We ran SevenNet-0 (machine-learned potential) on Ta5MoC6 in C2/m (remark: without LO-TO splitting) and found that its highest zone-center phonon is 600 cm-1.